First-principles data

PBEsol gives Ti substituting for Sc (Ti_Sc) (next to 6 C) in ScAl2CNO (R-3m) (sublattice concentration 1/6) a substitution energy of 0.48 eV.